DFT results

At the r2SCAN+rVV10 level, Sr8Bi5S (I-4) shows a resistivity times mean free path along worst axis of 62.4 ×10⁻¹⁶ Ω m².
At the r2SCAN level, Zr2GaN (R3m) shows a resistivity times mean free path along worst axis of 24.7 ×10⁻¹⁶ Ω m².
At the r2SCAN level, Sc4Mg3Ru (P4/mmm) shows a resistivity times mean free path along worst axis of 31.3 ×10⁻¹⁶ Ω m².
According to r2SCAN, BaPd5Au7 (Imm2) has a resistivity times mean free path along worst axis of 24.0 ×10⁻¹⁶ Ω m².